Computed values

At the PBE0@PBE level, a sheet of 1T-HfS2 [P-3m1] (3 layers) shows a calculated E<sub>g</sub>^dir of 3.619 eV.